First-principles data

[DFT (LDA)] RuIrGeSi [P4mm], (110) surface, 10.3 Å film (remark: doubtful: it includes the strain energy of another functional's geometry): specific surface energy = 1.53 J m-2
[r2SCAN+rVV10] Ca2N [R-3m], (11-20) surface, 5.3 Å film (remark: doubtful: it includes the strain energy of another functional's geometry): specific surface energy = 1.09 J m-2
[PET-OMat-S (machine-learned potential)] (001) Bi4GaIn3 surface [I-42m, #121], 14.7 Å thick film: specific surface energy = 0.14 J m-2
[DFT-PBEsol] Al [Fm-3m], (111) surface, 11.7 Å film: specific surface energy = 1.00 J m-2; vs measured: Al (fcc, Fm-3m): mean surface energy 1.14 J/m²
[DFT-PBEsol] rutile MoO2 [P42/mnm], (001) surface, 7.9 Å film (remark: doubtful: the cells may differ in a second way, such as a distortion that only some of them made, so their differences needn't come from the stated change): specific surface energy = 1.27 J m-2
[DFT (LDA)] (11-20) YKF4 surface [R-3m, #166], 5.9 Å thick film: specific surface energy = 0.66 J m-2
[CHGNet 0.3.0 (machine-learned potential)] (11-20) CoRh surface [R-3m, #166], 7.9 Å thick film: specific surface energy = 1.72 J m-2
[DFT (LDA)] (100) AlSc2N3 surface [Cmc2_1, #36], 5.3 Å thick film (remark: doubtful: it includes the strain energy of another functional's geometry): specific surface energy = 1.79 J m-2
[DFT-PBEsol] (100) FeCo surface [Cmmm, #65], 8.3 Å thick film: specific surface energy = 2.88 J m-2
[WC] CaF2 [Fm-3m], (111) surface, 12.7 Å film (remark: doubtful: it includes the strain energy of another functional's geometry): specific surface energy = 0.44 J m-2; vs measured: surface energy 0.45 J/m² ((111) face, 298 K)
[DFT-PBEsol] (001) HfBa2O4 surface [I4/mmm, #139], 6.8 Å thick film (remark: doubtful: it includes the strain energy of another functional's geometry): specific surface energy = 0.59 J m-2
[PBEsol+D3(BJ)] (0001) rhombohedral In2O3 surface, 9.6 Å thick film: specific surface energy = 1.59 J m-2
[DFT (r2SCAN)] (001) PdAs2 surface [Pa-3, #205], 9.0 Å thick film: specific surface energy = 0.88 J m-2
[MACE-MPA-0 (machine-learned potential)] (110) ZnCd2Te3 surface [Cmc2_1, #36], 8.8 Å thick film: specific surface energy = 0.14 J m-2
[DFT (LDA)] (111) L12 GaFe3 surface [Pm-3m, #221], 6.3 Å thick film: specific surface energy = 2.27 J m-2
[PET-OMat-S (machine-learned potential)] (0001) Y2O3 surface [R-3c, #167], 7.5 Å thick film: specific surface energy = 1.30 J m-2; vs measured: Y2O3 (cubic, Ia-3): mean surface energy 1.66 J/m² (surface enthalpy)
[DFT (LDA)] (001) SnPdAg2 surface [Pmmn, #59], 10.3 Å thick film: specific surface energy = 1.10 J m-2
[DFT-PBE] (0001) quartz-type GeO2 surface, 7.6 Å thick film (remark: doubtful: it includes the strain energy of another functional's geometry): specific surface energy = 0.85 J m-2
[DFT (LDA)] rock-salt PbTe [Fm-3m], (001) surface, 9.6 Å film (remark: doubtful: it includes the strain energy of another functional's geometry): specific surface energy = 0.33 J m-2
[PBE+D3] BAlP2 [R3m], (11-20) surface, 8.8 Å film (remark: doubtful: it includes the strain energy of another functional's geometry): specific surface energy = 0.88 J m-2
[DFT-PBEsol] (100) SrBaSi4 surface [I-4m2, #119], 4.5 Å thick film: specific surface energy = 0.85 J m-2
[DFT-PBEsol] (10-10) BiBaNa surface [P-62m, #189], 7.4 Å thick film: specific surface energy = 0.56 J m-2
[CHGNet 0.3.0 (machine-learned potential)] In4GaAs5 [Imm2], (100) surface, 4.3 Å film: specific surface energy = 0.18 J m-2
[DFT (r2SCAN)] (11-20) InAlYN3 surface [P3m1, #156], 8.1 Å thick film: specific surface energy = 1.76 J m-2
[DFT-PBEsol] (100) TiZrO4 surface [I-4m2, #119], 7.8 Å thick film: specific surface energy = 0.69 J m-2
[PET-OMAD-S (machine-learned potential)] (010) CdCaS2O8 surface [Amm2, #38], 3.5 Å thick film: specific surface energy = 0.36 J m-2
[DFT (r2SCAN)] (010) W6Ta surface [Fmmm, #69], 11.2 Å thick film: specific surface energy = 3.42 J m-2
[optB86b-vdW] (001) PdFeSi2 surface [P2_1, #4], 4.7 Å thick film (remark: doubtful: it includes the strain energy of another functional's geometry): specific surface energy = 1.48 J m-2
[DFT-PBE] (10-10) AlV2C MAX phase surface [P6_3/mmc, #194], 12.6 Å thick film: specific surface energy = 3.06 J m-2
[DFT-PBE] (110) fct PtCo surface, 11.3 Å thick film (remark: doubtful: it includes the strain energy of another functional's geometry): specific surface energy = 2.32 J m-2
[PET-OMat-S (machine-learned potential)] (111) CaF2-type NiSi2 surface, 12.4 Å thick film: specific surface energy = 1.11 J m-2
[DFT (r2SCAN)] (100) FeB-type HfSi surface, 13.7 Å thick film: specific surface energy = 2.62 J m-2